First-principles data

trigonal Ti9VSi6 [P312, trigonal], neutral vacancy on the Ti sublattice (site 3 of 4), supercell of 32 atoms | BLYP | near-Fermi-level density of states (DOS, window half-width ≈ 0.4 eV): 0.751 states/eV per atom